Computed values

DFT (r2SCAN) gives an O atom (bonded to 2 In, 1 Ga and 1 Zn at 1.89 to 2.37 Å) in InGaZnO$_4$ in the amorphous state (pristine, quenched model 7) (remark: such values missed their lab check; a learned potential made the glass) a C_Q (e²qQ/h) of ¹⁷O of -2.61 MHz and an electric-field-gradient (EFG) asymmetry η of 0.65.
DFT (r2SCAN) gives an O atom (bonded to 2 In, 1 Ga and 1 Zn at 1.88 to 2.16 Å) in amorphous In-Ga-Zn-O (In:Ga:Zn = 3:1:2) (pristine, quenched model 2) (remark: such values missed their lab check; a learned potential made the glass) a C_Q (e²qQ/h) of ¹⁷O of 2.93 MHz and an electric-field-gradient (EFG) asymmetry η of 0.33.
DFT (r2SCAN) predicts that an O atom (bonded to 2 In and 2 Zn; 2.94 Å from the defect) at an O vacancy holding one H (charge -1; as H on metal; the missing O was bonded to 3 In and 1 Ga; nearest metals Ga at 1.6 Å, In at 2.2 Å, In at 2.4 Å, In at 2.5 Å and Ga at 3.4 Å) in amorphous In-Ga-Zn-O (In:Ga:Zn = 2:1:2) (remark: such values missed their lab check; a learned potential made the glass; the structure isn't a minimum in HSE06; it may ionize in a larger cell; metals trap two of the electrons, and in HSE06 such forms are almost never as stable as charge +1) has a C_Q (e²qQ/h) of ¹⁷O of -1.83 MHz and an electric-field-gradient (EFG) asymmetry η of 0.69.
LAK on r2SCAN geometries predicts that an O atom (bonded to 2 In and 2 Zn; 3.90 Å from the defect) at interstitial H (charge +1; as a hydroxyl; nearest metals Zn at 2.4 Å, Zn at 2.6 Å, Zn at 2.6 Å, Zn at 2.6 Å and Zn at 2.7 Å) in amorphous InZnO_x (In/Zn = 1/2) (remark: such values missed their lab check; a learned potential made the glass; the structure isn't a minimum in HSE06) has a C_Q (e²qQ/h) of ¹⁷O of 2.05 MHz.